{"formula": "Ba2In7Ge", "sg": "P-4m2, no. 115", "xc": "r²SCAN", "distance between nearest indium atoms [Å]": 2.84, "NN In–Ge separation [Å]": 2.89, "NN Ba–In separation [Å]": 3.78}